Computed values

crystal & case & theory & remark & Eb,H (positive if bound) w.r.t. interstitial H 5.1 Å into GaN at EF = EV(GaN) [eV] \\
\hline
F on N's site with added H near the interface of Al2O3 on GaN(0001) & depth 4.7 Å in the GaN, Ga-polar (0001) face against Al₂O₃, interface 1 & r²SCAN & one site in one model; its depth differs with its charge; not checked against measurements & -0.40 \\